Calculated properties

Calculations on CoRu7 (Fm-3m) with PBEsol+SOC yield a density of states within about 0.2 eV of the Fermi level of 0.993 states/eV per atom.

Calculations on NiCo2SiGe (P-6m2) (at 6 GPa) with LDA yield a density of states within about 0.2 eV of the Fermi level of 0.822 states/eV per atom.

Calculations on Fe3CoPt2 (P4/mmm) with HISS (remark: doubtful: it relaxed to a cell whose proportions differ from the given one's by over 8%) yield a calculated band gap of 0.0 eV.

Calculations on CaGaP (P4/nmm) with SevenNet-l3i5 (machine-learned potential) yield an elastic constant C44 of 13.82 GPa, a Poisson's ratio (Hill average) of 0.263, a longitudinal speed of sound in a polycrystal of 4.547 km/s, a transverse speed of sound in a polycrystal of 2.578 km/s and an elastic Debye temperature of 299.6 K.

Calculations on CuScTe2 (I-42d) with PET-MAD-S 1.6 (machine-learned potential) yield a formation energy of -0.8 eV per atom.

With MACE-MPA-0 (machine-learned potential), we obtain for WMoRuNi (Pmm2) a lowest optical phonon at the zone centre (negative if imaginary) of 64.55 cm⁻¹.

Calculations on Cu3P (Pm-3m) with SevenNet-l3i5 (machine-learned potential) yield a lowest optical phonon at the zone centre (negative if imaginary) of -127.3 cm⁻¹.

Calculations on W3Rh (Pm-3n) with WC yield a density of states within about 0.2 eV of the Fermi level of 1.119 states/eV per atom.